formula; symmetry; functional; remark; alloy formation enthalpy from the P3m1 parent compounds Hg2ZnSe3 and Cd2ZnSe3 [meV atom⁻¹]
CdHgZnSe3; Cm; rVV10; doubtful: it includes the strain energy of another functional's geometry; 1.823